First-principles data

Within G0W0@ωB97X-D3(BJ)//ωB97X-D3(BJ), gaseous AlMe2(hfac) (name: (hexafluoroacetylacetonato)dimethylaluminium) (remark: not checked against measurements) is found to have an E<sub>B</sub> of occupied level 20 (numbered from the HOMO, degenerate levels grouped) of 21.7 eV, an E<sub>B</sub> of occupied level 21 (numbered from the HOMO, degenerate levels grouped) of 21.8 eV, an E<sub>B</sub> of occupied level 22 (numbered from the HOMO, degenerate levels grouped) of 22.7 eV, an E<sub>B</sub> of occupied level 23 (numbered from the HOMO, degenerate levels grouped) of 24.4 eV, an E<sub>B</sub> of occupied level 24 (numbered from the HOMO, degenerate levels grouped) of 25.3 eV and an E<sub>B</sub> of occupied level 25 (numbered from the HOMO, degenerate levels grouped) of 26.4 eV.